Calculated properties

Within DFT-LDA, ordered Sn0.375Ge0.625Se in Cm, monoclinic (Cm ordering, 25% unlike pairs) (remark: doubtful: it includes the strain energy of another functional's geometry) is found to have an energy relative to the Cm order with 75% unlike pairs of 4.828 meV/atom.